F-transfer step from adsorbed CF₂C(O)O to the Ir(111) surface, CF₂C(O)O* → CFC(O)O* + F* by harmonic transition-state theory on rev-vdW-DF2 (remark: this method missed its lab check on barriers) -> 200 °C forward rate constant, log10(k/s⁻¹) 8.4, 300 °C forward rate constant, log10(k/s⁻¹) 9.3, 400 °C forward rate constant, log10(k/s⁻¹) 9.9, log10 of the site-normalized backward rate constant in s⁻¹ at unit coverages, 300 °C 7.9